Compound, Space group, System, Theory, Remark, Result
uncovered (110) face of tungsten, -, "F atom (bonded to 2 W of the surface) of reacted MoF6 (split into F4Mo (on W) and 2 × F (on W)), coverage 0.88 per nm²", r2SCAN on r2SCAN+rVV10 geometries, other products may be lower, "Bader charge of F (ground state) -0.72 e; Bader charge of F (with the core hole, counting its charge) -0.05 e; adsorbate's gain of Bader electrons with the core hole (which overstates the charge transfer) 0.40"
NiAl(110) (clean surface), -, "F atom (bonded to Ta; one of 3 alike) of intact adsorbed TaF5, coverage 1.08 per nm²", r2SCAN on r2SCAN+rVV10 geometries, -, "Bader charge of F (ground state) -0.64 e; Bader charge of F (with the core hole, counting its charge) 0.01 e; adsorbate's gain of Bader electrons with the core hole (which overstates the charge transfer) 0.68; range of the initial-state F 1s shifts over the like atoms (highest less lowest) 0.26 eV"
wurtzite ZnO, P63mc, "F_O–S_O complex, charge +1, atom: F with 4 Zn at 2.16 to 2.17 Å, part of the defect", r2SCAN, -, Bader charge of F (ground state) -0.80 e
"CoSi2(111) without adsorbates, its outer trilayer consisting of one Co plane between two Si planes", -, "F atom (in BF2; bonded to B; one of 2 alike) of reacted BF3 (split into BF2 (on Co) and F (on Si)), coverage 0.91 per nm²", r2SCAN on r2SCAN+rVV10 geometries, other products may be lower, "Bader charge of F (ground state) -0.85 e; Bader charge of F (with the core hole, counting its charge) -0.06 e; adsorbate's gain of Bader electrons with the core hole (which overstates the charge transfer) 0.60"
baddeleyite (ZrO2), -, "C_O–F_O complex, charge -1, on the O site with 4 Zr at 2.15 to 2.27 Å and the O site with 3 Zr at 2.05 to 2.16 Å, atom: F with 3 Zr at 2.11 to 2.35 Å, 3 O at 2.56 to 2.71 Å and 1 C at 2.61 Å, part of the defect", r2SCAN, -, Bader charge of F (ground state) -0.81 e
hydroxylated α-Al2O3 (0001) facet with bridge-bonded OH at a surface concentration of 15.3/nm², -, "F atom (bonded to Ge; accepting an H bond from O; one of 4 alike) of intact adsorbed GeF4, coverage 0.73 per nm²", r2SCAN on r2SCAN+rVV10 geometries, -, "Bader charge of F (ground state) -0.71 e; Bader charge of F (with the core hole, counting its charge) 0.03 e; adsorbate's gain of Bader electrons with the core hole (which overstates the charge transfer) 0.16; range of the initial-state F 1s shifts over the like atoms (highest less lowest) 0.26 eV"
fluorinated (-111) face of monoclinic-phase HfO2 carrying 18.3 fluorine atoms per square nanometer, -, "surface F atom (bonded to 2 Hf; 1.1 Å below the adsorbate-free surface's top heavy atom; one of 2 alike) beside intact adsorbed aniline, coverage 0.76 per nm²", r2SCAN on r2SCAN+rVV10 geometries, "the surface is metastable, as it has a lower form; a bond of the surface opens", "Bader charge of F (ground state) -0.73 e; Bader charge of F (with the core hole, counting its charge) -0.01 e; range of the initial-state F 1s shifts over the like atoms (highest less lowest) 0.46 eV"
bare a-InGaZnO4, -, "F atom (in CF; bonded to C) of reacted CF2 (split into CF (on Ga and O) and F (on Ga and Zn)), coverage 0.86 per nm²", r2SCAN on r2SCAN+rVV10 geometries, "one small patch, and a learned potential made the glass; other products may be lower; less sure, as electrons probably drifted into a level that the hole pulls down", "Bader charge of F (with the core hole, counting its charge) 0.06 e; adsorbate's gain of Bader electrons with the core hole (which overstates the charge transfer) 0.43"
bare Mo(110), -, "F atom (bonded to B, and to Mo of the surface; one of 3 alike) of intact adsorbed BF3, coverage 0.89 per nm²", r2SCAN on r2SCAN+rVV10 geometries, -, "Bader charge of F (ground state) -0.85 e; Bader charge of F (with the core hole, counting its charge) -0.09 e; adsorbate's gain of Bader electrons with the core hole (which overstates the charge transfer) 0.50; range of the initial-state F 1s shifts over the like atoms (highest less lowest) 0.22 eV"
gaseous aluminium trifluoride (AlF3), -, "F atom (bonded to Al; one of 3 alike), isolated molecule", r2SCAN on r2SCAN+rVV10 geometries, -, "Bader charge of F (ground state) -0.83 e; Bader charge of F (with the core hole, counting its charge) 0.04 e"
"SiO2(101) (α-cristobalite, single SiOH: 4.9 nm⁻²)", -, "F atom (bonded to Ti; accepting an H bond from O; one of 4 alike) of intact adsorbed TiF4, coverage 0.61 per nm²", r2SCAN on r2SCAN+rVV10 geometries, -, "Bader charge of F (ground state) -0.67 e; Bader charge of F (with the core hole, counting its charge) 0.03 e; adsorbate's gain of Bader electrons with the core hole (which overstates the charge transfer) 0.12; range of the initial-state F 1s shifts over the like atoms (highest less lowest) 0.21 eV"
(0001) surface of β-Si3N4 with NH2 and NH coverages of 6.0 and 6.0 nm⁻², -, "F atom (bonded to N of the surface) of reacted F2 (split into FH2N (with NH2 from the slab, with no bond to the surface) and F (on Si)), coverage 0.67 per nm²", r2SCAN on r2SCAN+rVV10 geometries, "other products may be lower; less sure, as electrons probably drifted into a level that the hole pulls down", "Bader charge of F (with the core hole, counting its charge) 0.16 e; adsorbate's gain of Bader electrons with the core hole (which overstates the charge transfer) 0.45"
fluorinated bixbyite In2O3(111) with a bridging fluorine density of 3.4 × 10¹⁴ cm⁻², -, surface F atom (bonded to 2 In; level with the surface's top heavy atom; one of 3 alike), r2SCAN on r2SCAN+rVV10 geometries, -, "Bader charge of F (ground state) -0.78 e; Bader charge of F (with the core hole, counting its charge) -0.03 e"
gaseous molybdenum hexafluoride (MoF6), -, "F atom (bonded to Mo; one of 6 alike), isolated molecule", r2SCAN on r2SCAN+rVV10 geometries, -, "Bader charge of F (ground state) -0.54 e; Bader charge of F (with the core hole, counting its charge) 0.07 e"
"p(2×2)-O/Ir(111) (0.25 ML, fcc hollow)", -, "F atom (in F2S; bonded to S; one of 2 alike) of reacted SF4 (split into F2OS (with O from the slab, on Ir) and 2 × F (on Ir)), coverage 0.98 per nm²", r2SCAN on r2SCAN+rVV10 geometries, other products may be lower, "Bader charge of F (ground state) -0.68 e; Bader charge of F (with the core hole, counting its charge) 0.00 e; adsorbate's gain of Bader electrons with the core hole (which overstates the charge transfer) 0.64; range of the initial-state F 1s shifts over the like atoms (highest less lowest) 0.05 eV"
Si(100)-(2×1):F with F–Si–Si–F dimers, -, "surface F atom (bonded to In of the adsorbate; 1.1 Å below the adsorbate-free surface's top heavy atom) beside reacted InMe3 (split into C2H6FIn (with F from the slab, with no bond to the surface) and CH3 (on Si)), coverage 0.85 per nm²", r2SCAN on r2SCAN+rVV10 geometries, other products may be lower, "Bader charge of F (ground state) -0.80 e; Bader charge of F (with the core hole, counting its charge) -0.06 e"
O(2×2)/Ru(0001) surface with hcp-site O at 1/4 ML coverage, -, "F atom (in CF; bonded to C) of reacted CF2 (split into CF (on Ru) and F (on Ru)), coverage 0.99 per nm²", r2SCAN on r2SCAN+rVV10 geometries, other products may be lower, "Bader charge of F (ground state) -0.63 e; Bader charge of F (with the core hole, counting its charge) 0.02 e; adsorbate's gain of Bader electrons with the core hole (which overstates the charge transfer) 0.80"
uncovered (111) face of rhodium, -, "F atom (bonded to Mo; F-Mo 1.85 Å) of intact adsorbed MoF6, coverage 1.01 per nm²", r2SCAN on r2SCAN+rVV10 geometries, -, "Bader charge of F (ground state) -0.57 e; Bader charge of F (with the core hole, counting its charge) 0.02 e; adsorbate's gain of Bader electrons with the core hole (which overstates the charge transfer) 0.70"
tetragonal Ru2Al3, I4/mmm, "F hopping between interstitial positions, at the highest saddle for diffusion in three dimensions, F next to 2 Al and 2 Ru", r2SCAN, -, Bader charge of F -0.95 e; Bader volume of F 8.4 Å³
orthorhombic TiSi2, Cmcm, "F hopping between interstitial positions, at the highest saddle for diffusion within the (010) plane, F next to 2 Si and 1 Ti", r2SCAN, -, Bader charge of F -1.00 e; Bader volume of F 8.9 Å³
TiN(100) (clean surface), -, "F atom (bonded to Ti of the surface) of the adsorbed product of the step MoF6 → MoF5* + F*, coverage 0.86 per nm²", r2SCAN on r2SCAN+rVV10 geometries, the program warned about the relaxation's electronic state; may be in another magnetic state; the product may have lower forms, Bader charge of F (ground state) -0.65 e
"bare NiSi(010), in the setting Pnma, whose b is the shortest axis", -, "F atom (bonded to C; one of 6 alike) of intact adsorbed hexafluorobutadiene, coverage 0.89 per nm²", r2SCAN on r2SCAN+rVV10 geometries, "the thin slab distorts; the surface is metastable, as it has a lower form; at best metastable, as a reacted form is lower", "Bader charge of F (ground state) -0.67 e; Bader charge of F (with the core hole, counting its charge) 0.03 e; adsorbate's gain of Bader electrons with the core hole (which overstates the charge transfer) 0.42; range of the initial-state F 1s shifts over the like atoms (highest less lowest) 0.69 eV"
additional F atom in a-Ti35Si22N43, -, "in one cell, at the highest saddle of the easiest endless path, with nearby atoms Si 1.76, Ti 2.27, Ti 2.50, Ti 2.73 Å away", r2SCAN, a learned potential made the glass, Bader charge of F -0.94 e; rough partial volume of F 9.7 Å³; change in the cell's magnetic moment on adding F 0.12 μB; largest displacement of a host atom (one of Si) 1.22 Å
4H-SiC, -, "Cl_C–F_i complex, 4H polytype, charge 0, on the C site with 4 Si at 1.88 to 1.90 Å, atom: F with 3 Si at 1.75 to 2.11 Å and 1 Cl at 2.19 Å, part of the defect", r2SCAN, -, Bader charge of F (ground state) -0.94 e